{"compound": "Th2N2Te", "space_group": "I4/mmm, no. 139", "experimental value": "density 9.44 g/cm³ ((Na0.25Bi0.75)2O2Cl type, X-ray density)", "method": "r²SCAN", "E above hull [meV per atom]": 0.0, "cohesive energy [eV/atom]": 6.83, "density ρ [g cm⁻³]": 9.28, "formation energy E_f calculated with spin–orbit coupling (SOC) [eV/atom]": -2.077}
{"compound": "Bi2MgMnO6", "space_group": "R3", "method": "r2SCAN+U", "E above hull [meV per atom]": 11, "density ρ [g cm⁻³]": 8.24, "formation energy E_f calculated with spin–orbit coupling (SOC) [eV/atom]": -1.775}
{"compound": "MgZn2Se3", "space_group": "Cc, no. 9", "method": "r²SCAN", "E above hull [meV per atom]": 13, "cohesive energy [eV/atom]": 3.09, "density ρ [g cm⁻³]": 4.54}
{"compound": "Y2O2Se", "space_group": "P-3m1, no. 164", "method": "r²SCAN", "E above hull [meV per atom]": 0.0, "cohesive energy [eV/atom]": 6.71, "density ρ [g cm⁻³]": 5.54}